formula	space group	system	functional	remark	result
monoclinic PtTaNbTe6	Cm	-	BEEF-vdW	-	N(E) within ~0.4 eV of E_F 0.321 states/eV per atom
TiF3	Pm-3m	Mn substituting for Ti, 1 in 8	r2SCAN+rVV10	doubtful: the run may have ended in a false, metastable or unconverged electronic or spin state	N(E) within ~0.4 eV of E_F 0.344 states/eV per atom; spin polarization near the Fermi level 99.94 %
monoclinic Ca3Au2Ga7	C2/m	H(i)^0 defect, 36-atom cell	r2SCAN	-	N(E) within ~0.4 eV of E_F 0.319 states/eV per atom
β-Ti3Au	Pm-3n	Mo(Ti) defect, 1 in 24	HSE06	-	N(E) within ~0.4 eV of E_F 0.580 states/eV per atom